gaseous Ta(NH2)Cl4 / ωB97X-D3(BJ) / μ: 2.41 D